Computed values

1. amorphous In-Ga-Zn-O (In:Ga:Zn = 2:1:2), O atom (bonded to 2 In and 1 Zn at 2.01 to 2.10 Å), quenched, defect-free, sample ID 6: LAK on r2SCAN geometries (remark: such values missed their lab check; a learned potential made the glass; the sign means little, as η is near 1) C_Q(¹⁷O) -4.08 MHz